Simulation summary

Task: estimate the GGA-PBEsol result for Pca2₁ HfO2 with Al on 6.25% and Mo on 3.12% of the cation sites (fully relaxed, one Hf29Al2MoO64 special quasirandom structure (SQS), single-domain, x_1 along the long axis and x_3 along P, with P referenced to fluorite) (remark: not checked against measurements; uncertain, as one strain is very soft).
Answer: piezoelectric constant d33 -2.3 pm/V, piezoelectric constant d31 -6.9 pm/V, piezoelectric constant d32 -2.0 pm/V, piezoelectric constant d15 -6.1 pm/V and piezoelectric constant d24 8.7 pm/V

Task: estimate the r2SCAN+rVV10 result for vacancy-compensated HfO2:La (space group Pca21, 6.25 at.% La on a cation basis, 1.56% of O sites empty, dopants filling neighboring cation planes ⊥ c in turn) (σ = 0, Hf30La2O63 simulation cell, monodomain, direction 1 = longest axis, direction 3 = +P defined from the fluorite structure) (remark: not checked against measurements).
Answer: piezoelectric constant d33 -2.6 pm/V, piezoelectric constant d31 -2.7 pm/V, piezoelectric constant d32 -2.2 pm/V, piezoelectric constant d15 -2.8 pm/V, piezoelectric constant d24 7.1 pm/V and piezoelectric constant d33,f of a clamped film (along c) -4.15 pm/V

Task: estimate the GGA-PBEsol result for wurtzite AlN alloyed with Be and Ti at 4.17% and 4.17% of the cation sites, respectively (stress-free, Al44Be2Ti2N48 SQS supercell, one configuration, monodomain) (remark: the same calculation in r2SCAN+rVV10 missed its lab check).
Answer: piezoelectric constant d33 6.7 pm/V, piezoelectric constant d31 -2.7 pm/V, piezoelectric constant d15 -2.7 pm/V and piezoelectric constant d33,f of a clamped film (along c) 4.96 pm/V

Task: estimate the r2SCAN+rVV10 result for Hf0.5Zr0.5O2 in the polar orthorhombic Pca2_1 structure with Sr replacing 3.12% of the cations and O vacancies on 1.56% (compensating) and 1.56% (uncompensated) of the O sites (fully relaxed, one Zr16Hf15SrO62 special quasirandom structure (SQS), single-domain, x_1 along the long axis and x_3 along P, with P referenced to fluorite) (remark: not checked against measurements).
Answer: piezoelectric constant d33 -1.8 pm/V, piezoelectric constant d31 -1.2 pm/V, piezoelectric constant d32 -2.2 pm/V, piezoelectric constant d15 0.2 pm/V, piezoelectric constant d24 8.9 pm/V and piezoelectric constant d33,f of a clamped film (along c) -2.92 pm/V

Q: What does GGA-PBEsol give for polar orthorhombic (Pca21) HfO2 with Al on 3.12% of the cation sites, Y on 3.12% of the cation sites and compensating vacancies on 1.56% of the O sites (stress-free, one quasi-random Hf30AlYO63 cell, single domain, axis 1 the long one and 3 along the polarization as counted from fluorite) (remark: not checked against measurements)?
A: The piezoelectric constant d33 is -2.1 pm/V, the piezoelectric constant d31 is -3.5 pm/V, the piezoelectric constant d32 is -1.7 pm/V, the piezoelectric constant d15 is -2.8 pm/V, the piezoelectric constant d24 is 8.6 pm/V and the piezoelectric constant d33,f of a clamped film (along c) is -3.61 pm/V.

Task: estimate the GGA-PBEsol result for polar orthorhombic (Pca21) Hf0.75Zr0.25O2 with Mg on 3.12% of the cation sites and compensating vacancies on 1.56% of the O sites (fully relaxed, one Hf23Zr8MgO63 special quasirandom structure (SQS), single-domain, x_1 along the long axis and x_3 along P, with P referenced to fluorite) (remark: not checked against measurements).
Answer: piezoelectric constant d33 -1.8 pm/V, piezoelectric constant d31 -2.3 pm/V, piezoelectric constant d32 -2.3 pm/V, piezoelectric constant d15 -2.7 pm/V, piezoelectric constant d24 8.2 pm/V and piezoelectric constant d33,f of a clamped film (along c) -3.26 pm/V

Task: estimate the r2SCAN+rVV10 result for polar orthorhombic (Pca21) HfO2 with Tb on 18.8% of the cation sites and compensating vacancies on 4.69% of the O sites (fully relaxed, one Hf26Tb6O61 special quasirandom structure (SQS), single-domain, x_1 along the long axis and x_3 along P, with P referenced to fluorite) (remark: not checked against measurements; the polar phase is strongly distorted).
Answer: piezoelectric constant d33 -2.1 pm/V, piezoelectric constant d31 1.6 pm/V, piezoelectric constant d32 -1.7 pm/V, piezoelectric constant d15 4.1 pm/V, piezoelectric constant d24 6.2 pm/V and piezoelectric constant d33,f of a clamped film (along c) -2.26 pm/V

Task: estimate the r2SCAN+rVV10 result for wurtzite AlN alloyed with Ga and Gd at 4.17% and 4.17% of the cation sites, respectively (stress-free, Al44Ga2Gd2N48 SQS supercell, one configuration, monodomain) (remark: this method missed its lab check).
Answer: piezoelectric constant d33 5.6 pm/V, piezoelectric constant d31 -2.4 pm/V, piezoelectric constant d15 -3.2 pm/V and piezoelectric constant d33,f of a clamped film (along c) 4.15 pm/V